Simulation summary

Crystal, Symmetry, System, Functional, Remark, Result
baddeleyite (zirconium dioxide), -, "Ru_Zr, lowest-energy configuration for each charge state", DFT-r2SCAN, the supercell may bias an open shell's anisotropy; not checked against measurements, "gradient of formation energy against tensile biaxial strain, (001) plane, charge +1, p-type limit (E_F at VBM) 151 meV/%; dE^f/dε under [100] uniaxial tension, charge state +1, E_F = E_V 44 meV/%"
InGaZnO4 (IGZO), P2/m, "F_i-N_O associate, ordered cation distribution, stable (not metastable) configuration for each charge state", DFT-r2SCAN, the pair may not be bound; the supercell may bias an open shell's anisotropy; not checked against measurements, "gradient of formation energy against tensile biaxial strain, (001) plane, charge -1, p-type limit (E_F at VBM) -190 meV/%; dE^f/dε under [100] uniaxial tension, charge state -1, E_F = E_V -35 meV/%"
α-aluminum oxide, -, "Be_Al, lowest-energy configuration for each charge state", DD-r2SCAN, the supercell may bias an open shell's anisotropy; not checked against measurements, "slope of the defect formation energy versus biaxial strain in the (001) plane (tensile positive) for charge state 0 55 meV/%; lowest slope of formation energy vs. tensile strain among defect orientations, uniaxial stress along [100], charge 0 12 meV/%; rate of change of the formation energy with uniaxial-stress tensile strain along [100], q = 0, highest value over orientations 23 meV/%"
monoclinic hafnia, P21/c, "Li_i-N_O associate, lowest-energy configuration for each charge state", DFT-HSE06, the pair may not be bound; the supercell may bias an open shell's anisotropy; not checked against measurements, "gradient of formation energy against tensile biaxial strain, (001) plane, charge +3, p-type limit (E_F at VBM) -66 meV/%; dE^f/dε under [100] uniaxial tension, charge state +3, E_F = E_V 16 meV/%"
low quartz (silica), -, "Ag_i, lowest-energy configuration for each charge state", DFT-HSE06, the supercell may bias an open shell's anisotropy; not checked against measurements, "gradient of formation energy against tensile biaxial strain, (001) plane, charge +2, p-type limit (E_F at VBM) -48 meV/%; lowest slope of formation energy vs. tensile strain among defect orientations, uniaxial stress along [100], charge +2, Fermi level at the valence band maximum -39 meV/%; max. dE_f/dε over orientations (uniaxial stress ∥ [100], tensile ε > 0, q = +2, E_F = E_VBM) 9 meV/%"
HfZrO4 (HZO), Pc, "Ti_Hf, chemically ordered alloy, most stable configuration at every charge state", DFT-HSE06, the supercell may bias an open shell's anisotropy; not checked against measurements, "gradient of formation energy against tensile biaxial strain, (001) plane, charge -2, p-type limit (E_F at VBM) -43 meV/%; dE^f/dε under [100] uniaxial tension, charge state -2, E_F = E_V 37 meV/%"
hexagonal lanthana, P-3m1, "C_O, lowest-energy configuration for each charge state", DFT-HSE06, the supercell may bias an open shell's anisotropy; not checked against measurements, "slope of the defect formation energy versus biaxial strain in the (001) plane (tensile positive) for charge state 0 -51 meV/%; lowest slope of formation energy vs. tensile strain among defect orientations, uniaxial stress along [100], charge 0 -19 meV/%; rate of change of the formation energy with uniaxial-stress tensile strain along [100], q = 0, highest value over orientations 2 meV/%"
cubic Y2O3, Ia-3, "Ni on Y's site, in its lowest form at each charge", DFT-HSE06, the supercell may bias an open shell's anisotropy; not checked against measurements, "gradient of formation energy against tensile biaxial strain, (001) plane, charge -1, p-type limit (E_F at VBM) 64 meV/%; lowest slope of formation energy vs. tensile strain among defect orientations, uniaxial stress along [110], charge -1, Fermi level at the valence band maximum 9 meV/%; max. dE_f/dε over orientations (uniaxial stress ∥ [110], tensile ε > 0, q = -1, E_F = E_VBM) 43 meV/%"
HfSiO4, I41/amd, "Si on Hf's site, in its lowest form at each charge", DFT-r2SCAN, the supercell may bias an open shell's anisotropy; not checked against measurements, "gradient of formation energy against tensile biaxial strain, (001) plane, charge -1, p-type limit (E_F at VBM) -11 meV/%; lowest slope of formation energy vs. tensile strain among defect orientations, uniaxial stress along [100], charge -1, Fermi level at the valence band maximum -32 meV/%; max. dE_f/dε over orientations (uniaxial stress ∥ [100], tensile ε > 0, q = -1, E_F = E_VBM) 22 meV/%"
anatase (titanium dioxide), -, "Mn_Ti, lowest-energy configuration for each charge state", DD-r2SCAN, the supercell may bias an open shell's anisotropy; not checked against measurements, "gradient of formation energy against tensile biaxial strain, (001) plane, charge -1, p-type limit (E_F at VBM) -135 meV/%; dE^f/dε under [100] uniaxial tension, charge state -1, E_F = E_V -54 meV/%"
rhombohedral LAO, -, "V_O-V_O associate, lowest-energy configuration for each charge state", DFT-r2SCAN, "rough, as the host's stress is far from linear; the supercell may bias an open shell's anisotropy; not checked against measurements", "gradient of formation energy against tensile biaxial strain, (001) plane, charge +1, p-type limit (E_F at VBM) 22 meV/%; lowest slope of formation energy vs. tensile strain among defect orientations, uniaxial stress along [100], charge +1, Fermi level at the valence band maximum 1 meV/%; max. dE_f/dε over orientations (uniaxial stress ∥ [100], tensile ε > 0, q = +1, E_F = E_VBM) 8 meV/%"
bixbyite indium(III) oxide, -, "In-site vanadium, lowest-energy configuration for each charge state", DD-r2SCAN, the supercell may bias an open shell's anisotropy; not checked against measurements, "(dE_f/dε_∥)_min over orientations, (001) biaxial strain, tension positive, q = 0 72 meV/%; max. slope of formation energy vs. (001) biaxial tensile strain across orientational variants of the defect, charge 0 77 meV/%; lowest slope of formation energy vs. tensile strain among defect orientations, uniaxial stress along [110], charge 0 25 meV/%; rate of change of the formation energy with uniaxial-stress tensile strain along [110], q = 0, highest value over orientations 26 meV/%"
Cu2O, Pn-3m, "Cl on O's site next to interstitial H, in its lowest form at each charge", DFT-r2SCAN, the supercell may bias an open shell's anisotropy; not checked against measurements, "(dE_f/dε_∥)_min over orientations, (001) biaxial strain, tension positive, q = -1, E_F = E_VBM 8 meV/%; maximum dE_f/dε over defect orientations for biaxial tensile strain in the (001) plane, q = -1, E_F at the VBM 11 meV/%; lowest slope of formation energy vs. tensile strain among defect orientations, uniaxial stress along [110], charge -1, Fermi level at the valence band maximum -49 meV/%; max. dE_f/dε over orientations (uniaxial stress ∥ [110], tensile ε > 0, q = -1, E_F = E_VBM) 54 meV/%"
β-silicon nitride, -, "Tc_Si, lowest-energy configuration for each charge state", DD-r2SCAN, the supercell may bias an open shell's anisotropy; not checked against measurements, "slope of the defect formation energy versus biaxial strain in the (001) plane (tensile positive) for charge state 0 -135 meV/%; lowest slope of formation energy vs. tensile strain among defect orientations, uniaxial stress along [100], charge 0 -93 meV/%; rate of change of the formation energy with uniaxial-stress tensile strain along [100], q = 0, highest value over orientations 8 meV/%"
β-gallium(III) oxide, -, "N_i, lowest-energy configuration for each charge state", DFT-HSE06, the supercell may bias an open shell's anisotropy; not checked against measurements, "gradient of formation energy against tensile biaxial strain, (001) plane, charge +1, p-type limit (E_F at VBM) -74 meV/%; dE^f/dε under [100] uniaxial tension, charge state +1, E_F = E_V -13 meV/%"
rock-salt magnesium oxide, -, "Au_Mg, lowest-energy configuration for each charge state", DFT-HSE06, the supercell may bias an open shell's anisotropy; not checked against measurements, "(dE_f/dε_∥)_min over orientations, (001) biaxial strain, tension positive, q = 0 -199 meV/%; max. slope of formation energy vs. (001) biaxial tensile strain across orientational variants of the defect, charge 0 -34 meV/%; lowest slope of formation energy vs. tensile strain among defect orientations, uniaxial stress along [110], charge 0 -95 meV/%; rate of change of the formation energy with uniaxial-stress tensile strain along [110], q = 0, highest value over orientations -16 meV/%"
cubic Sc2O3, Ia-3, "N on O's site, in its lowest form at each charge", DFT-HSE06, the supercell may bias an open shell's anisotropy; not checked against measurements, "(dE_f/dε_∥)_min over orientations, (001) biaxial strain, tension positive, q = +2, E_F = E_VBM -138 meV/%; maximum dE_f/dε over defect orientations for biaxial tensile strain in the (001) plane, q = +2, E_F at the VBM 47 meV/%; lowest slope of formation energy vs. tensile strain among defect orientations, uniaxial stress along [110], charge +2, Fermi level at the valence band maximum -65 meV/%; max. dE_f/dε over orientations (uniaxial stress ∥ [110], tensile ε > 0, q = +2, E_F = E_VBM) 53 meV/%"
Si2N2O (disilicon dinitride oxide), Cmc21, "Sb_Si, lowest-energy configuration for each charge state", DFT-HSE06, the supercell may bias an open shell's anisotropy; not checked against measurements, "slope of the defect formation energy versus biaxial strain in the (001) plane (tensile positive) for charge state 0 -192 meV/%; slope of defect formation energy vs. axial tensile strain, uniaxial stress in the [100] direction, q = 0 -112 meV/%"